NaMgVO4 (Cmcm, no. 63)
functional: GGA-PBE
energy of formation: -2.59 eV per atom

alpha-germanium nitride, (10-10) in-plane biaxial strain of +2%
functional: GGA-PBEsol
mean electron mass: 0.24 electron masses

WTeMo2O12 (P4), -1.5% biaxial strain in the (100) plane
functional: B3LYP
calculated smallest direct gap: 2.278 eV

InCu7O4 (C2/m, no. 12), (001) in-plane biaxial strain of +3.6%
functional: GGA-PBE
lattice constant a: 6.680 Å
lattice constant b: 6.294 Å
lattice constant c: 8.677 Å
density: 5.752 g/cm³
mean distance to the nearest neighbour: 1.922 Å
shortest distance from O to its first shell of neighbours: 1.852 Å